Calculated properties

- BiO12Y6 in R-3, -4.5% equibiaxial strain in (11-20), other strain components zero: DFT (r2SCAN) lowest zone-center optical phonon frequency (negative if imaginary) 134.1 cm-1
- AsCu5 in Cmmm: DFT (PBEsol) lowest zone-center optical phonon frequency (negative if imaginary) 105.6 cm-1
- CsSSbTe in R3m: DFT (PBEsol) lowest zone-center optical phonon frequency (negative if imaginary) 41.94 cm-1, mean high-frequency relative permittivity 11.01, directionally averaged long-wavelength refractive index 3.318
- HfIn2MgO6 in R3: SevenNet-l3i5 (machine-learned potential) lowest zone-center optical phonon frequency (negative if imaginary) 116.0 cm-1
- CoF6Sr in R-3m, uniaxial strain ε = +1.5% along [1-100]: PET-OMat-S (machine-learned potential) lowest zone-center optical phonon frequency (negative if imaginary) -52.24 cm-1
- NaGaSTe in Cc: DFT (r2SCAN) lowest zone-center optical phonon frequency (negative if imaginary) 44.44 cm-1, mean high-frequency relative permittivity 5.332, directionally averaged long-wavelength refractive index 2.309
- FO4Rb3Se in P-43m: DFT (PBEsol) lowest zone-center optical phonon frequency (negative if imaginary) 39.50 cm-1, mean high-frequency relative permittivity 2.372, directionally averaged long-wavelength refractive index 1.540, extraordinary minus ordinary refractive index 0.000
- AlGaNP in P2221: PET-OMAD-S (machine-learned potential) lowest zone-center optical phonon frequency (negative if imaginary) 122.8 cm-1
- Au2PdZn in P4/mmm: DFT (LDA) lowest zone-center optical phonon frequency (negative if imaginary) 89.52 cm-1
- AlMnRh2 in P4/mmm: HISS lowest zone-center optical phonon frequency (negative if imaginary) 142.3 cm-1
- As3Ga6P2Sb in P-4m2, (001) plane strained biaxially by +1%: hybrid DFT (HSE06) lowest zone-center optical phonon frequency (negative if imaginary) 52.42 cm-1
- Ba2CuFO2 in R-3m: DFT (PBEsol) lowest zone-center optical phonon frequency (negative if imaginary) 45.28 cm-1, mean high-frequency relative permittivity 3.748, directionally averaged long-wavelength refractive index 1.936, extraordinary minus ordinary refractive index -0.137
- Ag2AlGaS4 in I-4: DFT (PBEsol) lowest zone-center optical phonon frequency (negative if imaginary) 35.11 cm-1, mean high-frequency relative permittivity 6.780, directionally averaged long-wavelength refractive index 2.604, extraordinary minus ordinary refractive index -0.056
- Cu4NbPt in F-43m, (110) plane strained biaxially by +0.8%: DFT (PBEsol) lowest zone-center optical phonon frequency (negative if imaginary) 95.92 cm-1
- GeMnRhTi in F-43m, (001) plane strained biaxially by +1.6%: DFT (PBEsol) lowest zone-center optical phonon frequency (negative if imaginary) 202.8 cm-1
- SSeV in P63mc: rVV10 lowest zone-center optical phonon frequency (negative if imaginary) 26.95 cm-1
- HfPt2Se5Te in P3m1, -1.6% biaxial strain in the (0001) plane: rVV10 lowest zone-center optical phonon frequency (negative if imaginary) 20.35 cm-1
- CaSc2Ir3 in P4/mmm: PET-OMat-S (machine-learned potential) lowest zone-center optical phonon frequency (negative if imaginary) 73.02 cm-1
- InScO2 in R-3m: DFT (PBEsol) lowest zone-center optical phonon frequency (negative if imaginary) 97.11 cm-1
- Pb2CuO2F2 in I4/mmm: hybrid DFT (HSE06) lowest zone-center optical phonon frequency (negative if imaginary) -63.16 cm-1
- CuFr5O2Te in P4/mmm: DFT (PBEsol) lowest zone-center optical phonon frequency (negative if imaginary) 24.41 cm-1
- La2Mn2O3Te2 in I4/mmm, same cell size and shape as La2Mn2O3Se2: DFT (PBEsol) lowest zone-center optical phonon frequency (negative if imaginary) 80.66 cm-1
- Bi2STe in R3m: PET-OMat-S (machine-learned potential) lowest zone-center optical phonon frequency (negative if imaginary) -31.15 cm-1
- Ag10AuPt in Fmmm, (100) plane strained biaxially by +1.5%: EAM (force field) lowest zone-center optical phonon frequency (negative if imaginary) 43.28 cm-1